According to r²SCAN, Ag2ScInS4 (I-4) (+1.2% shear strain between [001] and [100]) has an average nearest-neighbour interatomic distance of 2.482 angstrom, a shortest In–X distance (X in the first shell) of 2.472 angstrom and a largest In–ligand distance in the first coordination shell of 2.474 angstrom.
According to r²SCAN, TaAu5 (C2/m) (+3% biaxial strain in the (001) plane, other dimensions held) has an average nearest-neighbour interatomic distance of 2.875 angstrom, a shortest Ta–X distance (X in the first shell) of 2.855 angstrom and a largest Ta–ligand distance in the first coordination shell of 3.096 angstrom.
At the r²SCAN level, zinc-blende aluminum arsenide (+1.2% shear strain between [001] and [110]) shows an average nearest-neighbour interatomic distance of 2.452 angstrom, a shortest Al–X distance (X in the first shell) of 2.452 angstrom and a largest Al–ligand distance in the first coordination shell of 2.464 angstrom.
According to HSE06, Li3YSc2S3Te3 (P31m) (+1.6% biaxial strain in the (10-10) plane, other dimensions held) has an average nearest-neighbour interatomic distance of 2.564 angstrom, a shortest S–X distance (X in the first shell) of 2.425 angstrom and a largest S–ligand distance in the first coordination shell of 2.750 angstrom.
According to r²SCAN, PdAg2Sn4 (R-3m) (on the lattice of PdCu2Sn4) has an average nearest-neighbour interatomic distance of 2.656 angstrom and an avg. NN distance at the Ag site (8 neighbors) of 2.758 angstrom.
According to r²SCAN, CaZnGe (P4/nmm) (on the lattice of CaZnSn) has an average nearest-neighbour interatomic distance of 2.892 angstrom and an avg. NN distance at the Ge site (4 neighbors) of 2.746 angstrom.
At the r²SCAN level, Zr2TiPt3GeSi2 (Imm2) (+1.5% shear strain between [010] and [001]) shows an average nearest-neighbour interatomic distance of 2.564 angstrom, a shortest Ti–X distance (X in the first shell) of 2.544 angstrom and a largest Ti–ligand distance in the first coordination shell of 2.553 angstrom.
According to PBEsol, TaAgCo4 (F-43m) (on the lattice of TaRhCo4) has an average nearest-neighbour interatomic distance of 2.461 angstrom and an avg. NN distance at the Ag site (16 neighbors) of 2.761 angstrom.
At the r²SCAN level, InGaS2 (Ima2) (remark: doubtful: two programs disagree under PBEsol) shows an average nearest-neighbour interatomic distance of 2.407 angstrom and an average distance between Ga and its 4 nearest neighbours of 2.285 angstrom.
According to r²SCAN, In2GaPSb2 (P3m1) (on the lattice of In2GaAsSb2) has an average nearest-neighbour interatomic distance of 2.668 angstrom and an avg. NN distance at the P site (4 neighbors) of 2.650 angstrom.
At the rVV10 level, La2CCl2 (P-3m1) (on the lattice of Gd2CCl2) shows an average nearest-neighbour interatomic distance of 2.741 angstrom and an avg. NN distance at the La site (6 neighbors) of 2.763 angstrom.
According to r²SCAN, Sr2AuSb (R-3m) (on the lattice of Sr2AuAs) has an average nearest-neighbour interatomic distance of 3.188 angstrom and an avg. NN distance at the Sb site (6 neighbors) of 3.179 angstrom.
At the r²SCAN level, InAl3P2Sb2 (C2) (on the lattice of InGa3P2Sb2) shows an average nearest-neighbour interatomic distance of 2.471 angstrom and an avg. NN distance at the Al site (4 neighbors) of 2.519 angstrom.
At the r²SCAN level, Ba2CrVSO5 (I4mm) (on the lattice of Ba2CrNbSO5) shows an average nearest-neighbour interatomic distance of 2.141 angstrom and an avg. NN distance at the V site (5 neighbors) of 1.899 angstrom.
According to r²SCAN, TiSi2C3 (P3m1) (+1% biaxial strain in the (10-10) plane, other dimensions held) has an average nearest-neighbour interatomic distance of 1.922 angstrom, a shortest Ti–X distance (X in the first shell) of 1.994 angstrom and a largest Ti–ligand distance in the first coordination shell of 2.104 angstrom.
At the HSE06 level, RbCl3 (R-3m) (on the lattice of KCl3) shows an average nearest-neighbour interatomic distance of 2.491 angstrom and an avg. NN distance at the Rb site (6 neighbors) of 3.213 angstrom.